DFT (r2SCAN) gives a Ga atom (with a share of the trapped electrons; neighbours O at 1.84, 1.88 and 1.88 Å; nearest metal In at 2.51 Å; 3.6 Å from the defect) at interstitial H (charge -1; as a hydroxyl; nearest metals Zn at 2.3 Å, Zn at 2.4 Å, In at 2.6 Å, Ga at 2.6 Å and Ga at 2.7 Å) in a-In–Ga–Zn–O with cation ratio In:Ga:Zn = 2:3:1 (remark: a learned potential made the glass; metals trap two of the electrons, and in HSE06 such forms are almost never as stable as charge +1; includes a lasting rearrangement of the glass) a change in atomic-sphere s occupancy Δn$_{s}$ (same atom, with the defect minus without) of 0.07. DFT (r2SCAN) gives an In atom (with a share of the trapped electrons; neighbours O at 2.09, 2.20 and 2.21 Å; nearest metal In at 2.80 Å; 2.71 Å from the defect) at interstitial H (charge -1; as a hydroxyl; nearest metals Ga at 2.3 Å, Ga at 2.6 Å, In at 2.7 Å, Ga at 2.8 Å and Ga at 3.1 Å) in amorphous In-Ga mixed oxide with a molar In-to-Ga ratio of 1:5 (remark: a learned potential made the glass; metals trap two of the electrons, and in HSE06 such forms are almost never as stable as charge +1) a change in atomic-sphere s occupancy Δn$_{s}$ (same atom, with the defect minus without) of 0.23. DFT (r2SCAN) predicts that a Zn atom (with a share of the trapped electrons; neighbours O at 1.95, 1.98 and 2.05 Å; nearest metal In at 2.64 Å; 1.61 Å from the defect) at an O vacancy (charge 0; the missing O was bonded to 3 In and 1 Zn; nearest metals Zn at 1.6 Å, In at 2.0 Å, In at 2.0 Å, In at 2.9 Å and In at 3.1 Å) in amorphous In-Zn mixed oxide with a molar In-to-Zn ratio of 1:1 (remark: a learned potential made the glass) has a change in atomic-sphere s occupancy Δn$_{s}$ (same atom, with the defect minus without) of 0.06. DFT (r2SCAN) predicts that a Zn atom (with a share of the trapped electrons; neighbours O at 1.97, 1.98 and 2.09 Å; nearest metal Zn at 2.59 Å; 1.48 Å from the defect) at an O vacancy with one H 2.3 Å away (charge -1; as H on metal; the missing O was bonded to 1 In and 4 Zn; the metals nearest to the vacant site are Zn at 1.5 Å, Zn at 1.7 Å, Zn at 2.0 Å, Zn at 2.4 Å and In at 2.4 Å) in amorphous In-Zn mixed oxide with a molar In-to-Zn ratio of 1:5 (remark: a learned potential made the glass; it may ionize in a larger cell; metals trap two of the electrons, and in HSE06 such forms are almost never as stable as charge +1) has a change in atomic-sphere s occupancy Δn$_{s}$ (same atom, with the defect minus without) of 0.05.